Computed values

At the DFT (LDA) level, Hf₂TeSe₃ (#156) (remark: doubtful: it includes the strain energy of another functional's geometry) shows an energy of mixing from HfSe2 and HfTe2 in the P-3m1 structure of 3.791 meV/atom.